DFT results

r²SCAN with half a core hole gives the mean spectrum of 8 random O atoms in a-InGaZnO4 (low density, 4.75 g/cc) (pristine, quenched model 4, 1 eV broadening, energies calibrated against the measured ZnO peak) (remark: not checked against measurements; a learned potential made the glass) a maximum cross-section σ_max of the 1st of 2 O K-edge absorption peaks of 0.91 Mb and an O K-edge XAS intensity at the top of peak 2 of 2 (as a cross section) of 0.95 Mb.